Computed values

Compound & Space group & System & experimental value & Functional & Remark & Result \\
\hline
In4Ga4P3As5 & P3m1 & Si substituting for Ga (site 3 of 4), 1 in 12 & - & WC & - & calculated HOMO-LUMO gap 0.000 eV \\
YSc6Se7S & P1 & close pair & - & AM05 & doubtful: it includes the strain energy of another functional's geometry & pair interaction energy E_int (negative values indicate attraction) 0.259 eV \\
LiInSi2O6 & C2/c & (001) surface, 5.1 Å film & - & r2SCAN meta-GGA & - & EA 4.34 eV \\
K2HF & R-3m & - & - & SevenNet-0 (machine-learned potential) & without LO-TO splitting & highest optical phonon frequency at Γ 664 cm^-1 \\
AlNiZr & P-62m & - & - & r2SCAN meta-GGA & - & N(E) within ~0.4 eV of E_F 0.502 states/eV per atom \\
AlN & F-43m & - & AlN (P63mc): transverse speed of sound 6280 m/s (ceramic), Debye temperature 950 K; AlN (wurtzite, P63mc): longitudinal speed of sound 10127 m/s, or 10.127 km/s & r2SCAN meta-GGA & - & longitudinal wave velocity of the polycrystalline aggregate 10.89 km s⁻¹; shear sound speed (polycrystalline) 6.366 km s⁻¹; θ_D^el 961.9 K \\
PdCs2Te2 & Pbam & gold substituting for palladium (Au_Pd), 1 in every 8 substituted & - & HSE06 hybrid DFT & - & calculated widest band gap in the vicinity of the Fermi level 1.087 eV; calculated HOMO-LUMO gap 0.000 eV \\
LaRb3Cl6(010) & C2/m & thickness t = 12.0 Å & - & DFT (PBEsol) & - & EA 2.67 eV \\
Al2Ag2La & I4/mmm & - & - & SOGGA & - & calculated band-gap energy 0.00 eV \\
NbK2Br2I4 & C2/m & - & - & r2SCAN meta-GGA & - & ρ_calc 4.097 g/cm^3; mean nearest-neighbour (NN) spacing 2.875 Å; lattice constant a 10.40 Å; b lattice parameter 11.75 Å; unit-cell edge length c 7.564 Å; angle β between the conventional lattice vectors a and c 132.7 ° \\
Al4Mg2Sr3 & C2/m & - & - & PET-OMat-S (machine-learned potential) & - & mean atomic volume 28.6 Å³/atom \\
xifengite (Fe5Si3) & - & aluminum substituting for iron (Al_Fe) (15-fold site), 1 in every 20 substituted & - & EV93 & doubtful & M_tot per cell 29.25 Bohr magnetons \\
Ta3Sc3CdMg2 & Fmm2 & - & - & DFT (PBEsol) & - & calculated band-gap energy 0.00 eV \\
CuYSi(11-20) & P6_3/mmc & thickness t = 10.2 Å & - & r2SCAN meta-GGA & - & work function 3.93 eV \\
BaFeP & P4/nmm & (100) surface, 17.1 Å film & - & r2SCAN meta-GGA & - & work function 2.63 eV \\
Ga3MnCa3Ge2 & - & thin (10-10)-oriented layer, ~12 Å thick, indexed on the ordered crystal's axes, outermost Ca replaced by Sr & - & DFT (PBEsol) & - & work function 2.53 eV \\
Zn2MnN3(100) & Cmc2_1 & thickness t = 9.4 Å & - & MACE-MPA-0 (machine-learned potential) & not the ground state & E_surf 0.82 J/m^2 \\
AlGaN2(010) & Pna2_1 & thickness t = 6.3 Å & - & r2SCAN meta-GGA & - & calculated band-gap energy 2.73 eV \\
stannite-type SnZnCu2S4 & - & selenium substituting for zinc (Se_Zn), 1 in every 4 substituted & - & SevenNet-l3i5 (machine-learned potential) & - & substitution energy 2.76 eV \\
rhombohedral FeBiO3 & R3c & tantalum substituting for iron (Ta_Fe), 1 in every 6 substituted & - & SCAN & doubtful: it includes the strain energy of another functional's geometry & substitution energy -2.82 eV \\
Bi5SbS2Te7 & Cm & 2D sheet, layer number N = 1 & - & r2SCAN+D3(BJ) & - & hole effective mass (harmonic mean over directions) 0.567 mₑ \\
Al3NiRhIr & P3m1 & zinc substituting for aluminum (Zn_Al) (next to 3 Ir, 2 Ni and 3 Rh), 1 in every 18 substituted & - & mBEEF & - & N(E) within ~0.4 eV of E_F 0.481 states/eV per atom \\
Hf3BSe3 & P2_1/m & - & - & r2SCAN meta-GGA & - & N(E) within ~0.4 eV of E_F 0.226 states/eV per atom \\
Pd8Pt2Mg & P-1 & neutral palladium vacancy (V_Pd) (site 4 of 4), 33-atom cell, chemical potentials of the pure elements & - & BEEF-vdW & doubtful: it includes the strain energy of another functional's geometry & defect formation energy 1.03 eV \\